La-substituted wurtzite AlN (16.7% cation-site substitution), (0001) film at +2% biaxial strain, one quasi-random Al40La8N48 cell, uniform polarization reversal through the layered hexagonal structure / HSE06 on r2SCAN+rVV10 geometries / theoretical band gap (at the transition state) 3.21 eV